{"compound": "Co2Pt3Ni3", "space_group": "Pmmm", "method": "revPBE", "DOS near EF (about ±0.4 eV) [states/eV per atom]": 1.304, "DOS spin polarization near EF [%]": -60.68, "max. atomic spin moment ms [μ_B]": 1.879}
{"compound": "orthorhombic Sc2ZrAs2SeS", "space_group": "Pmmm", "system": "superlattice, 1/1 stacking", "method": "DFT-PBE", "DOS near EF (about ±0.4 eV) [states/eV per atom]": 0.380}
{"compound": "NiAs-type NiSe", "method": "r2SCAN+rVV10", "DOS near EF (about ±0.4 eV) [states/eV per atom]": 0.697}
{"compound": "monoclinic ordered Hf0.5Ti0.5Si", "space_group": "P21/c", "system": "superlattice, 2/2 stacking", "method": "rev-vdW-DF2", "DOS near EF (about ±0.4 eV) [states/eV per atom]": 0.363}
{"compound": "Ni3Ga", "space_group": "Pm-3m", "method": "DFT-PBE", "DOS near EF (about ±0.4 eV) [states/eV per atom]": 0.923, "DOS spin polarization near EF [%]": -33.66, "max. atomic spin moment ms [μ_B]": 0.275}
{"compound": "hexagonal ordered ZrMo0.5W0.5N2", "space_group": "P-6m2", "system": "superlattice, 1/1 stacking", "method": "PW91", "DOS near EF (about ±0.4 eV) [states/eV per atom]": 0.426}
{"compound": "trigonal YAl2SiGe", "space_group": "P3m1", "system": "superlattice, 1/1 stacking", "method": "SCAN", "DOS near EF (about ±0.4 eV) [states/eV per atom]": 0.280}
{"compound": "YAgSn", "space_group": "P63mc", "method": "revTPSS", "DOS near EF (about ±0.4 eV) [states/eV per atom]": 0.211}
{"compound": "trigonal LiMg", "space_group": "P-3m1", "system": "superlattice, 4/4 stacking", "method": "DFT-PBE", "DOS near EF (about ±0.4 eV) [states/eV per atom]": 0.418}
{"compound": "Nb3In", "space_group": "Pm-3n", "method": "rSCAN", "DOS near EF (about ±0.4 eV) [states/eV per atom]": 1.253}
{"compound": "hexagonal TaMoSe4", "space_group": "P-6m2", "method": "optB88-vdW", "DOS near EF (about ±0.4 eV) [states/eV per atom]": 0.364}
{"compound": "orthorhombic Mo4NiPtAg2", "space_group": "Pmm2", "system": "superlattice, 1/1 stacking", "method": "DFT-PBE", "DOS near EF (about ±0.4 eV) [states/eV per atom]": 0.765}